Simulation summary

Task: estimate the r²SCAN result for a (100) slab of ordered GeTe$_{0.5}$S$_{0.5}$ (P2$_1$/m).
Answer: ionization energy 4.7 eV

Q: What does r²SCAN give for a (100) slab of Cd$_2$HgS$_3$ (Cmc2$_1$)?
A: The surface energy is 0.3 J/m^2.